Calculated properties

With r²SCAN shifted to the HSE06 gap, we obtain for NaLaNb$_2$O$_7$ in I$\bar{4}$m2 an ordinary refractive index at 589 nm of 2.05 and a RI at 589 nm (along c) of 2.08.
With r²SCAN+rVV10 shifted to the HSE06 gap, we obtain for RbMnAuTe$_2$ in Cmme an a-axis refractive index at 589 nm of 2.85, a real part of the refractive index for E ∥ b at 589 nm of 2.72 and a RI at 589 nm (along c) of 2.83.
Calculations on Cs$_2$RaAm$_2$O$_7$ in I4/mmm with r²SCAN shifted to the HSE06 gap yield an ordinary refractive index at 589 nm of 2.22 and a RI at 589 nm (along c) of 2.27.
With r²SCAN shifted to the HSE06 gap, we obtain for Na2LiTlF6 in P21/c a real part of the refractive index for E ∥ b at 589 nm of 1.50, a real part of the refractive index at 589 nm with the electric field 28° off the a axis of 1.51 and an index of refraction at 589 nm for light polarized 60° from the c-axis of 1.52.